DFT results

We ran r2SCAN+rVV10//rev-vdW-DF2 on NH2NH adsorbed on Ru(0001) precovered with 1.9 chd per nm² (1.59 nm² cell, chd: 1,3-cyclohexadiene) (remark: the same calculation in rev-vdW-DF2 missed its lab check on clean surfaces; the clean surface's cell may differ in width) and found that its adsorption energy difference from the bare surface (positive if weaker) is 0.41 eV.